Simulation summary

With r2SCAN meta-GGA, we obtain for HfPd$_2$Cu [I4/mmm] a bulk modulus of 181 GPa.

Calculations on WPtAg [P2/m] with r2SCAN meta-GGA yield a bulk modulus of 206 GPa.

With r2SCAN meta-GGA, we obtain for CsAlGeO$_4$ [Pma2] a bulk modulus of 49 GPa.

Calculations on PdHf$_{18}$Sn$_5$O$_{48}$ [C2] with r2SCAN meta-GGA yield a bulk modulus of 190 GPa.

Calculations on Cu$_7$Sn$_6$ [R32] with r2SCAN meta-GGA yield a bulk modulus of 94 GPa.

With r2SCAN meta-GGA, we obtain for CsTi$_2$Ir$_8$Sb$_2$ [P4/mmm] a bulk modulus of 94 GPa.

Calculations on MgBeF4 [P3121] with r2SCAN+rVV10 yield a bulk modulus of 10 GPa.

Calculations on LaY$_2$W$_2$N$_7$ [Cmc2$_1$] with r2SCAN meta-GGA yield a bulk modulus of 140 GPa.